Computed values

r2SCAN+rVV10 run on ZnEt2 adsorbed on hydroxylated anatase TiO2(001), with 4.7 terminal OH per nm², non-dissociative adsorption, θ = 0.78 nm⁻² (remark: the real surface's reconstruction is left out) finished: shortest bond from adsorbate Zn to surface O = 2.51 Å, largest change in Zn-C bond length on adsorption = 0.028 Å